Simulation summary

When a Si dangling bond (backed by two N and one O) near the interface of SiO2 on Si3N4 (0.7 Å into the amorphous Si3N4 from interface 2) is calculated with HSE06 (remark: one site in one model; its depth differs with its charge; this method missed its lab check), the trap energy E_T − E_V for the +1/0 transition, with respect to the a-Si3N4 valence band is 2.04 eV.